DFT results

compound; space group; theory; result
Ni2FeSnO6; R3; r2SCAN+U; "mean Bader atomic volume of nickel 8.2 Å³; mean Bader atomic volume of iron 7.9 Å³; mean Bader atomic volume of tin 10.1 Å³; mean Bader atomic volume of oxygen 11.5 Å³"
tetragonal Mo-Pt-Au compound MoPt₆Au; P4/mmm; r2SCAN; bulk modulus B 255 GPa
CaRhPtAl5; Imm2; r2SCAN; "number of 4d electrons per rhodium atom in filled states 8.6; DOS-weighted average of E − EF over occupied Rh 4d states -3.03 eV; number of 5d electrons per platinum atom in filled states 9.1; DOS-weighted average of E − EF over occupied Pt 5d states -4.38 eV; number of 3p electrons per aluminum atom in filled states 2.2; DOS-weighted average of E − EF over occupied Al 3p states -3.52 eV"
monoclinic C₁₇H₁₄N₄S; P2₁; r2SCAN + SOC; "spin splitting of the valence band 0.00 meV; conduction band spin-splitting energy 0.00 meV"
orthorhombic InBr (indium(I) bromide); Cmcm; r2SCAN+rVV10; "bulk-to-shear modulus ratio 2.20; longitudinal speed of sound 2.56 km s⁻¹; shear-wave speed cs 1.36 km s⁻¹; vm 1.52 km s⁻¹; Debye temperature 144 K; minimum lattice contribution to the thermal conductivity 0.30 W/m·K"
LuNiOsSi2; I-4m2; r2SCAN; "Drude plasma frequency 4.36 eV; √⟨v_F²⟩ 5.51 ×10⁵ m/s; resistivity–mean free path product (ρλ) 15.6 ×10⁻¹⁶ Ω m²; minimum plasma frequency 3.89 eV; ħω_p (max) 5.18 eV; resistivity × MFP along the best axis 12.1 ×10⁻¹⁶ Ω m²"
orthorhombic Ga₂ZnCuIr₂Zr₃; Amm2; r2SCAN; N(EF) with SOC 0.45 per eV per atom
orthorhombic Zr-Co-Al compound Zr₆Co₂Al; Immm; r2SCAN; ρλ figure of merit along the worst transport axis 37.2 ×10⁻¹⁶ Ω m²
Ca2Pt4AgGa3; P-4m2; r2SCAN; "interband imaginary permittivity ε″ at 3 eV 8.7; interband imaginary permittivity ε″ at 5 eV 5.6"
tetragonal YCo₄Sb₂ (yttrium cobalt antimonide); P4₂/mnm; r2SCAN; E_f -0.20 eV/atom
Ba2CuAg; Pmc21; r2SCAN; "σ_abs/V for a small spherical nanoparticle in water at λ = 400–700 nm 33 μm²/μm³; σ_abs/V for a small spherical nanoparticle in water at λ = 700–1350 nm 6.9 μm²/μm³"
monoclinic TmCrCl₆ (thulium chromium chloride); C2; r2SCAN+U+rVV10 shifted to the HSE06 gap; "refractive index at 589 nm nearly normal to the ab plane 1.86; principal refractive index at 589 nm (3° from a) 1.90; b-axis refractive index at 589 nm 1.90"
tetragonal La-Pd-In compound LaPd₉In₂; P4/mmm; r2SCAN; "number of 5d electrons per lanthanum atom in filled states 2.2; DOS-weighted average of E − EF over occupied La 5d states -2.76 eV; number of 4f electrons per lanthanum atom in filled states 0.3; DOS-weighted average of E − EF over occupied La 4f states -2.26 eV; number of 4d electrons per palladium atom in filled states 9.3; DOS-weighted average of E − EF over occupied Pd 4d states -2.42 eV"
tetragonal Hf-Mn-Ru compound Hf₂MnRu; P4/mmm; r2SCAN; "Hf-5d N(EF) per eV per Hf atom 0.50; Mn-3d N(EF) per eV per Mn atom 0.94; Ru-4d N(EF) per eV per Ru atom 0.34"
rhombohedral AgRuO₃ (silver ruthenium oxide); R-3c; r2SCAN shifted to the HSE06 gap; "refractive index perpendicular to the c axis at 589 nm 3.93; RI at 589 nm (along c) 3.87"
monoclinic Y-Co-Rh compound Y₆CoRh₂; P2₁/c; r2SCAN; "minimum yttrium–cobalt bond distance d_min 2.57 Å; minimum yttrium–rhodium bond distance d_min 2.77 Å"